First-principles data

clean Mo(110) surface, surface Mo atom (bonded to 10 Mo, and to Ga of the adsorbate; level with the adsorbate-free surface's top heavy atom; one of 2 alike) beside the adsorbed product of the step GaMe3 → GaMe2* + Me*, surface coverage 0.89 nm⁻² by PBEsol ΔSCF on r2SCAN+rVV10 geometries (remark: its lab check passed, but had no case like this; the product may have lower forms) → core-level Mo 3d5/2 binding energy (from the Fermi level, calibrated to one measured line) 227.67 eV, core-level Mo 3d5/2 binding-energy shift (relative to the substrate's own line) -0.23 eV